First-principles data

When a Mg–Al defect pair (MgGa–AlGa) in wurtzite GaN [P6$_3$mc] (charge 0, spin 1/2, about C1 symmetry, nucleus: Ga with 4 N at 1.90 to 1.96 Å, 1.9 Å from the atom with the most spin) is calculated with HSE06 hybrid DFT (remark: may not be the lowest state of this charge; not fully relaxed; the cell is far too small for this state; the isotropic part lacks core polarization), the Fermi contact term for ⁶⁹Ga is -35.7 MHz and the Ga-69 dipolar hyperfine constant A$_{dip}$ (A∥ = A$_{iso}$ + 2A_dip) is 1.02 MHz. When a vacancy–Zn defect pair (VO–ZnGa) in beta-Ga$_2$O$_3$ [C2/m] (charge 0, spin 1/2, on the O site with 3 Ga at a mean 1.91 Å and the Ga site with 6 O at a mean 2.00 Å, about C1 symmetry, nucleus: Ga with 3 O at 1.84 to 1.88 Å, with the most spin) is calculated with DD-PBE0 on HSE06 geometries (remark: this charge is never the stable one; the isotropic part lacks core polarization), the Fermi contact term for ⁶⁹Ga is 2478 MHz and the Ga-69 dipolar hyperfine constant A$_{dip}$ (A∥ = A$_{iso}$ + 2A_dip) is 79.0 MHz. When Be on Ga's site next to a vacancy of As in zinc-blende GaAs [F-43m] (charge -1, spin 1/2, about Cs symmetry, nucleus: Ga with 3 As at 2.51 to 2.64 Å and 1 Ga at 2.85 Å, 3.55 Å from the atom with the most spin, mean of 2 alike) is calculated with DD-PBE0 on HSE06 geometries (remark: this charge is never the stable one; the isotropic part lacks core polarization), the Fermi contact term for ⁶⁹Ga is 217 MHz and the Ga-69 dipolar hyperfine constant A$_{dip}$ (A∥ = A$_{iso}$ + 2A_dip) is 7.40 MHz. When Nb on Ga's site in zinc-blende GaP [F-43m] (charge +1, spin 1/2, about D2d symmetry, nucleus: Ga with 4 P at 2.35 to 2.41 Å, 3.88 Å from the atom with the most spin, mean of 4 alike) is calculated with PBEsol on HSE06 geometries (remark: the isotropic part lacks core polarization), the Fermi contact term for ⁶⁹Ga is 3.74 MHz and the Ga-69 dipolar hyperfine constant A$_{dip}$ (A∥ = A$_{iso}$ + 2A_dip) is -0.68 MHz.